Simulation summary

Compound, Symmetry, Functional, Result, expt.
Ta3AlO3N4, "Amm2, #38", r2SCAN, crystallographic density Dx 8.27 g/cm^3; E_compound − E_competing phases 155 meV atom⁻¹; cohesive energy per atom 6.96 eV/atom, -
Ba6SrZr(BO3)6, R-3, r2SCAN, crystallographic density Dx 4.81 g/cm^3; E_compound − E_competing phases -7 meV atom⁻¹; cohesive energy per atom 6.48 eV/atom, -
PbTiO3, R-3c, r2SCAN, crystallographic density Dx 8.26 g/cm^3; cohesive energy per atom 5.72 eV/atom, PbTiO3 (P4mm): density 7.78 g/cm³ (ceramic)
Pt5Zn4Ga, Pmmm, r2SCAN, crystallographic density Dx 15.21 g/cm^3; E_compound − E_competing phases 22 meV atom⁻¹; cohesive energy per atom 4.32 eV/atom; DOS at the Fermi level 0.21 per eV per atom, -
Ru2BaO4, "Pmmn, #59", r2SCAN, crystallographic density Dx 6.97 g/cm^3; E_compound − E_competing phases 194 meV atom⁻¹; cohesive energy per atom 5.24 eV/atom, -
SbBO4, I41/amd, r2SCAN, crystallographic density Dx 6.05 g/cm^3; E_compound − E_competing phases 91 meV atom⁻¹; cohesive energy per atom 5.14 eV/atom, -
W3TiP4, "P-6m2, #187", r2SCAN, crystallographic density Dx 9.48 g/cm^3; E_compound − E_competing phases 1083 meV atom⁻¹; cohesive energy per atom 4.84 eV/atom; DOS at the Fermi level 0.53 per eV per atom, -
ScGeTe3, "P21/m, #11", r2SCAN+D4, crystallographic density Dx 5.55 g/cm^3; E_compound − E_competing phases 73 meV atom⁻¹; DOS at the Fermi level 0.37 per eV per atom, -
FeSc2C2, "I4/mmm, #139", r2SCAN, crystallographic density Dx 4.22 g/cm^3; E_compound − E_competing phases 122 meV atom⁻¹; cohesive energy per atom 5.95 eV/atom; DOS at the Fermi level 0.43 per eV per atom, -
wurtzite BeS, P63mc, r2SCAN+rVV10, crystallographic density Dx 2.37 g/cm^3; E_compound − E_competing phases 8 meV atom⁻¹; cohesive energy per atom 4.71 eV/atom, "BeS (F-43m): cohesive energy 199.7 kcal/mol; BeS (cubic, F-43m): density 2.36 g/cm³ (298 K)"
Ag2Te3, "R-3m, #166", r2SCAN+rVV10, crystallographic density Dx 7.82 g/cm^3; E_compound − E_competing phases 59 meV atom⁻¹; cohesive energy per atom 2.76 eV/atom; DOS at the Fermi level 0.53 per eV per atom, -
CuZn2GaS4, I-42m, r2SCAN, crystallographic density Dx 4.27 g/cm^3; E_compound − E_competing phases 3 meV atom⁻¹; cohesive energy per atom 3.52 eV/atom, -